Simulation summary

CrB-type VB, r2SCAN-optimized geometry with lattice parameters c < a < b by r²SCAN -> ballistic conductance per area (across the (001) plane) 0.606 ×10¹⁵ S/m², ballistic conductance per area (across the (100) plane) 0.472 ×10¹⁵ S/m², ballistic conductance per area (across the (010) plane) 0.599 ×10¹⁵ S/m², ballistic conductance per area (across the (110) plane) 0.491 ×10¹⁵ S/m², ballistic conductance per area (across the (101) plane) 0.536 ×10¹⁵ S/m², ballistic conductance per area (across the (011) plane) 0.607 ×10¹⁵ S/m²